DFT results

- In5GaP6 (P3m1), -2% biaxial strain in the (0001) plane: r2SCAN meta-GGA (0001) out-of-plane strain 1.037 %
- Cd2SeTe (P-4m2), +1% uniaxial strain along [100]: DFT-LDA V/N 30.5 Å³ per atom
- tetragonal YbLa$_2$O$_4$I (P4/mmm): SCAN (remark: doubtful: it includes the strain energy of another functional's geometry) ΔE$_f$ -3.15 eV per atom
- ZrAu2Al (P63/mmc), -0.8% biaxial strain in the (0001) plane: SOGGA density of electronic states g(E) within roughly 0.2 eV on either side of the Fermi level 0.497 states/eV per atom, elastic strain energy 2.042 meV atom⁻¹, average in-plane stress (tensile positive) -2.298 GPa